An In atom (bonded to 5 O; to 6 O without the defect; 2.65 Å from the defect) at an O vacancy holding one H (charge +1; as H on metal; the missing O was bonded to 2 In and 2 Zn; nearest metals In at 2.0 Å, Zn at 2.2 Å, Zn at 2.2 Å, In at 2.6 Å and Zn at 3.2 Å) in amorphous form of InGaZnO₄ was studied in HSE06 on r2SCAN geometries (remark: such values missed their lab check, which had only other elements; a learned potential made the glass), where its C_Q (e²qQ/h) of ¹¹⁵In equals 186 MHz.
the gas-phase reaction HN(CH3)2 + Si(OCH3)(OSiH3)3 → CH3OH + Si(OSiH3)3(N(CH3)2) (second reactant: a molecular model of a methoxy group; surface modeled: silica) was studied in PW6B95-D3(BJ)//ωB97X-D3(BJ) (remark: not checked against measurements), where its 298 K enthalpy of the transition structure for elementary step 2 of 2 on the singlet PES relative to infinitely separated reactants equals 66.1 kJ mol⁻¹.
the reaction dmbd* → CH3C(CH)C(CH2)CH3* + H* on Ru(10-11) (dmbd: 2,3-dimethylbutadiene) was studied in harmonic transition-state theory on optB88-vdW//rev-vdW-DF2 (remark: the same calculation in rev-vdW-DF2 missed its lab check on barriers), where its lg(k_fwd/s⁻¹) at 200 °C equals 9.9, its lg(k_fwd/s⁻¹) at 300 °C equals 10.5, its lg(k_fwd/s⁻¹) at 400 °C equals 11.0, its log10 of the reverse reaction rate per site in s⁻¹ at unit coverages and 300 °C equals 6.6 and its log10 of the reactive uptake coefficient per gas-surface collision at T = 300 °C equals 0.0.
Within r2SCAN-D4//ωB97X-D3(BJ), the gas-phase dissociative ionization e⁻ + nPrOH → CH3CH2CH2O + H⁺ + 2 e⁻ (parent molecule: 1-propanol) is found to have a thermodynamic threshold (T = 0 K) of 17.74 eV.
The reaction 1/2 O2(g) → O(surface) on platinum (111) surface, bare before adsorption, with 30.0 × 10¹⁴ O atoms/cm² adsorbed (simulation cell with a 0.80 nm² cross-section parallel to the surface) was studied in rev-vdW-DF2//r2SCAN+rVV10 (remark: r2SCAN+rVV10 missed its lab check; a rebuilt layer, which a real surface needn't reach; r2SCAN+rVV10's magnetism here may be an artefact), where its mean energy change of the reaction on going from zero to this coverage equals -0.86 eV and its average reaction energy from 22.5 per nm² to this coverage equals -1.01 eV.
Substitutional lithium on the zinc site in O1 Zn1 (charge state -1, free-carrier scattering neglected, defect concentration 1 × 10²⁰ cm⁻³) was studied in PBEsol (partly with r2SCAN force constants) + T-matrix and Boltzmann transport (remark: the same calculation in r2SCAN missed its lab check on dopants that give free carriers; the longest shear waves are probably too slow), where its average mass-only phonon-defect scattering rate at 0.5 THz equals 0.0097 ns⁻¹ and its average mass-only phonon-defect scattering rate at 1 THz equals 0.14 ns⁻¹.
Substitutional gold on the aluminum site in corundum (Al₂O₃) (ground-state configuration in each charge state) was studied in HSE06 hybrid DFT (remark: not checked against measurements), where its relaxation volume in charge state 0 equals 10.9 Å^3.
Within r2SCAN+rVV10, tetragonal (P42/nmc) ZrO2 with Ca on 6.25% of the cation sites and compensating vacancies on 3.12% of the O sites (stress-free, one quasi-random Zr30Ca2O62 cell) is found to have an effective coordination number of Ca of 7.1, a d_mean(Ca), bond length of 2.371 Å, an effective coordination number of Zr of 6.7, a d_mean(Zr), bond length of 2.151 Å, an effective coordination number of O of 3.4 and a d_mean(O), bond length of 2.159 Å.
Within HSE06-D3(BJ)//r2SCAN+rVV10, the reaction H2(g) + Cl* → H* + HCl(g) (exchange with a surface group; the two bonds swap partners) at a surface Si atom on Cl-covered Si₀.₅Ge₀.₅(001)-2×1, coherently strained to Si (−2.0% in-plane strain) (cell cross-section 2.36 nm² parallel to the surface) (remark: not checked against measurements; one random arrangement of the alloy) is found to have an energy barrier measured from the adsorbed state of 1.96 eV, a transition state energy with respect to the isolated reactants of 1.90 eV and an Eb,rev referenced to the adsorbed products of 1.38 eV.
gaseous ZrF4(OMe2) was studied in PBE0-D3(BJ), where its permanent electric dipole moment equals 5.19 D, its HOMO eigenvalue equals -9.21 eV, its calculated energy difference between the LUMO and the HOMO equals 8.59 eV, its ZPE equals 237.5 kJ mol⁻¹, its S° at T = 298 K equals 446 J/(mol K) and its strongest infrared absorption peak, harmonic wavenumber equals 648 cm⁻¹.
Within PBEsol ΔSCF on r2SCAN geometries, substitutional sulfur on the nitrogen site in Ga1 N1 (charge +1, atom: Ga with 3 N at 1.91 Å and 1 S at 2.25 Å, 2.3 Å from the defect) (remark: such values missed their lab check, which had only other elements) is found to have a Ga 2p core-level shift relative to the perfect crystal of 0.71 eV.
Within PBEsol on HSE06 geometries, a substitutional aluminum dopant paired with an interstitial iron atom in Si (charge +1, spin 2, about Cs symmetry, nucleus: Si with 4 Si at 2.36 to 2.41 Å and 1 Fe at 2.73 Å, 2.73 Å from the atom with the most spin) (remark: the isotropic part lacks core polarization) is found to have a Si-29 contact hyperfine constant of -4.15 MHz and an anisotropic ²⁹Si hyperfine constant b (A∥ = a + 2b) of -1.17 MHz.
Rh on Ga's site in CuAu-ordered GaAlAs2 (P-4m2) (an ordered alloy) was studied in DD-RSH-CAM, where its nearest-neighbour Rh–As distance, charge state +2 equals 2.35 Å, its displacement of Rh from the lattice site in charge state +2 equals 0.07 Å, its nearest-neighbour Rh–As distance, charge state +1 equals 2.38 Å, its displacement of Rh from the lattice site in charge state +1 equals 0.04 Å, its nearest-neighbour Rh–As distance, charge state 0 equals 2.40 Å and its displacement of Rh from the lattice site in charge state 0 equals 0.01 Å.
Within r2SCAN+rVV10, (Zn, Hf)-codoped w-AlN with Zn on 25% and Hf on 25% of cation sites (relaxed lattice parameters and positions (zero stress), one Al₂₄Zn₁₂Hf₁₂N₄₈ SQS, no configurational averaging) is found to have a mean BEC of Al perpendicular to c of 2.69 e, a mean BEC of Al along c of 2.81 e, a mean BEC of Zn perpendicular to c of 1.89 e, a mean BEC of Zn along c of 2.00 e, a mean BEC of Hf perpendicular to c of 3.64 e and a mean BEC of Hf along c of 4.21 e.
Within ωB97M-V without VV10//ωB97X-D3(BJ), gaseous PtBr4 (name: platinum tetrabromide) (remark: not checked against measurements; a ground state's spin is unsure) is found to have an orientationally averaged static electronic polarizability of 40.0 Å^3.
the Σ13 (31-40)[0001] symmetric tilt grain boundary in hcp Zr was studied in DFT (PBEsol) (remark: not checked against measurements; the work of separation may be too high; may not be converged; may depend on the cell's size; the boundary is a wide layer), where its work of separation (W_sep) equals 3.48 J m-2.